Calculated properties

crystal  space group  case  functional  remark  result
Ce-doped Pbcn Hf₀.₅Zr₀.₅O₂ (6.25 cat.% Ce)  -  in-plane lattice fixed to the polar phase's (111) plane at +3% biaxial strain, most stable orientation of this phase, one Hf₁₅Zr₁₅Ce₂O₆₄ special quasirandom structure  HSE06 on r²SCAN+rVV10 geometries  not checked against measurements  calculated bandgap energy (counting any defect levels) 4.07 eV
the reaction cyclo[C(CH2CH3)(SiCl2)CHCHCHCH]* → cyclo[C(CH2CH3)(SiCl)CHCHCHCH]* + Cl* on Ni/Si-terminated NiSi(111)  -  -  rev-vdW-DF2  this method missed its lab check; the saddle has no imaginary mode on a rigid slab; the barrier may be too low, as DFT didn't follow the whole path  ETS − EIS, with the adsorbed reactant as initial state 0.19 eV
Langmuir–Hinshelwood step Al(CH₃CH(CH₂)CH₃)2* + TaF₅* → Al(CH₃CH(CH₂)CH₃)2F* + TaF₄* on the Al-terminated Al₃Ta(110) slab  -  -  rev-vdW-DF2  -  length of the breaking Ta-F bond in the transition state 2.56 Å; r(Al···F) of the newly forming bond in the transition structure 2.46 Å; imaginary frequency of the transition state (magnitude, rigid slab) 146 cm-1; q_Bader(ads) at the TS -2.53 e; ΔE_ZPE‡ for the forward reaction -0.02 eV
amorphous Al₂O₃ with 7.2×10¹⁴ OH/cm²  -  reaction O-H* + MoO2Cl2 → O-MoO2Cl* + HCl at a full inhibitor layer of acetylacetone (enol) (bound by Hacac + OH* → C5H7O2* + H2O; 3.6 per nm²), 1.11 nm² periodic slab model  r²SCAN+rVV10  one patch of a glass that a learned potential made; the slab has a lower form  H–Cl distance of the forming or breaking bond in the activated complex 1.45 Å; Mo–O distance of the forming or breaking bond in the activated complex 1.92 Å; O–H distance of the forming or breaking bond in the activated complex 1.35 Å; Mo–Cl distance of the forming or breaking bond in the activated complex 3.08 Å
MgO  Fm-3m  interstitial N, charge -1, no free-carrier scattering, 1e20 defects/cm³  HSE06 (partly with r²SCAN force constants) + T-matrix and Boltzmann transport  the same calculation in r2SCAN missed its lab check on dopants that give free carriers; the defect's scattering is probably a little low  average phonon-defect scattering rate at 2 THz 7.0 ns⁻¹; average phonon-defect scattering rate at 3 THz 42 ns⁻¹; average phonon-defect scattering rate at 4 THz 100 ns⁻¹; average phonon-defect scattering rate at 6 THz 190 ns⁻¹; average phonon-defect scattering rate at 8 THz 190 ns⁻¹; average phonon-defect scattering rate at 12 THz 220 ns⁻¹
ligand-exchange equilibrium [La(H₂O)₉]³⁺ + C₃H₂O₄²⁻ ⇄ [La(C₃H₂O₄)(H₂O)₈]⁺ + H₂O in aqueous medium  -  ligand, in any protonation state: malonate  r²SCAN-D4/SMD//B3LYP-D4 with no outer waters  the same calculation in ωB97M-V/SMD missed its lab check; the method's mean absolute error on like measurements is 8.8 log units  base-10 logarithm of the binding constant K at 25 °C 9.9
θ-CuAl₂ (101)[010] STGB containing Ti substituted for Al  -  solute coverage 1.08 atoms/nm²  PBEsol + Landauer transport  the same calculation in r2SCAN missed its lab check on pure metals' clean boundaries; a lower structure of the clean boundary exists; may not be converged  RA_doped − RA_clean 0.124 fΩ m²; area-normalized resistance 0.762 fΩ m²; mean reflection coefficient for electrons 43.5 %; area-normalized Landauer conductance 0.5715 ×10¹⁵ S/m²
β-Si₃N₄  -  substitutional Ge impurity at the Si site (Ge_Si), ground-state structure at each charge state q  HSE06  not checked against measurements  lowest principal elastic dipole moment at charge 0 (positive sign: defect expands the lattice) 6.0 eV; second-largest principal component of the elastic dipole tensor for charge state 0 (positive if the defect expands the lattice) 6.8 eV; P1 in the 0 charge state (elastic dipole principal values ordered P1 ≥ P2 ≥ P3, positive for dilatation of the crystal) 6.9 eV